Calculated properties

When Ni(001) on Ta3N5(011) (pseudobrookite structure) is calculated with r2SCAN+rVV10 with HSE06 band edges, the electron barrier is 0.33 eV.
We ran r2SCAN+rVV10 with HSE06 band edges on tetragonal CrO₂(100) on a monoclinic SrBi₂O₄(100) substrate (remark: this method failed a lab check: a barrier's change between two metals on one substrate) and found that its electron barrier is 2.90 eV and its hole barrier is 0.63 eV.
When a-Ge₂Sm₂O₇ in contact with GaN is calculated with r2SCAN with hybrid band edges (remark: a learned potential made the glass; this method failed a lab check: barrier for electrons; 4f levels left out), the electron barrier is 1.60 eV.
When an YGa₆ contact to GaSb(100) is calculated with r2SCAN with HSE06 band edges (remark: this method failed its lab check), the electron barrier is 0.44 eV and the hole barrier is 0.10 eV.
When Au2Ga on GaP(001) is calculated with r2SCAN with HSE06 band edges (remark: this method failed its lab check), the electron barrier is 1.38 eV and the hole barrier is 0.86 eV.
We ran r2SCAN with HSE06 band edges on an YZn contact to 4H-SiC(0001) (remark: this method failed its lab check) and found that its electron barrier is 1.24 eV and its hole barrier is 1.89 eV.
When a-Hf₀.₈P₀.₂O₂.₁ in contact with ML WSe₂ is calculated with r2SCAN with hybrid band edges (remark: a learned potential made the glass; this method failed its lab check), the electron barrier is 1.611 eV and the hole barrier is 3.583 eV.
When P63/mmc Ti(0001) on R-3m CaGa2As2(10-14) is calculated with r2SCAN+rVV10 with HSE06 band edges (remark: this method failed a lab check: a barrier's change between two metals on one substrate), the electron barrier is 0.54 eV and the hole barrier is -0.14 eV.
When a Cu₂Sb contact to Si(100) is calculated with r2SCAN with HSE06 band edges (remark: this method failed its lab check), the electron barrier is 0.43 eV and the hole barrier is 0.69 eV.
When orthorhombic WTe₂(001) on a cubic NaI(110) substrate is calculated with r2SCAN+rVV10 with HSE06 band edges (remark: this method failed a lab check: a barrier's change between two metals on one substrate), the electron barrier is 2.86 eV and the hole barrier is 1.61 eV.
We ran r2SCAN+rVV10 with HSE06 band edges on the TaC(100)–ML MoSSe (S side down) interface (remark: this method failed a lab check: a barrier's change between two contacts, against spectra) and found that its electron barrier is 0.17 eV and its hole barrier is 1.777 eV.
When a MgY contact to InGaAs₂(110) is calculated with r2SCAN with HSE06 band edges (remark: this method failed its lab check), the electron barrier is -0.01 eV and the hole barrier is 0.53 eV.
When a HfPt₃ contact to 6H-SiC(0001̄) is calculated with r2SCAN with HSE06 band edges (remark: this method failed its lab check), the electron barrier is 1.03 eV and the hole barrier is 1.88 eV.
We ran r2SCAN+rVV10 with HSE06 band edges on the C(110) (diamond type)/Pt(111) interface and found that its electron barrier is 3.97 eV.
We ran r2SCAN+rVV10 with HSE06 band edges on monoclinic MoO₂(010) on an orthorhombic Ca₃VN₃(010) substrate (remark: this method failed a lab check: a barrier's change between two metals on one substrate) and found that its electron barrier is 1.44 eV and its hole barrier is 0.47 eV.
When cubic TaC(100) on a rhombohedral BaNiF₆(101̄0) substrate is calculated with r2SCAN+rVV10 with HSE06 band edges (remark: this method failed a lab check: a barrier's change between two metals on one substrate), the electron barrier is 0.39 eV and the hole barrier is 3.59 eV.